First-principles data

1. LaMg2Pd4Al (space group R-3m, no. 166): DFT (r2SCAN) average volume per atom 18.5 Å³ per atom
2. Rb3GdO3 (space group C2/m): r²SCAN+rVV10 nearest-neighbour Gd–O distance 2.12 Å, nearest-neighbour Rb–O distance 2.64 Å